When CoMg₂RhSb₂ [Ibam, orthorhombic] is calculated with MACE-MPA-0 (machine-learned potential), the bulk modulus K is 72 GPa.
When FeIr₂Mg [Fm-3m, cubic] is calculated with rVV10, the bulk modulus K is 187 GPa.
When GaHf₂N [R3m, rhombohedral] is calculated with GGA-PBEsol, the bulk modulus K is 168 GPa.
When BeCuSeTe [Cc, monoclinic] is calculated with PET-MAD-S 1.6 (machine-learned potential), the bulk modulus K is 61 GPa.